DFT results

ωB97M-V/SMD//B3LYP-D4 predicts that the third intermediate in the aqueous cleavage of the Zr-O bond of ZrF3-OSi(OH)3 (a cluster model of a silicate of Zr) by HF with H3O⁺ (3 further explicit waters, etchant at 1 mol/L, its parts already together, a path on which the metal first binds the new group; at this point: with the bond whole and a new group other than water on the metal) has a Wiberg bond order between the central Zr and the leaving O of 0.29, an IAO atomic charge at the Zr centre of 1.94 e and an IAO partial charge of the leaving oxygen atom of -0.86 e.
ωB97M-V/SMD//B3LYP-D4 gives the transition state in the aqueous cleavage of the Zr-O bond of Zr(OSiH3)2(OH)-OSiH3 (a cluster model of a silicate of Zr) by OH⁻ (3 further explicit waters, etchant at 1 mol/L, hydrolysis; at this point: Zr-O breaks) (remark: the vibrations don't confirm a saddle) a Wiberg bond order between the central Zr and the leaving O of 0.03, an IAO atomic charge at the Zr centre of 1.74 e and an IAO partial charge of the leaving oxygen atom of -0.89 e.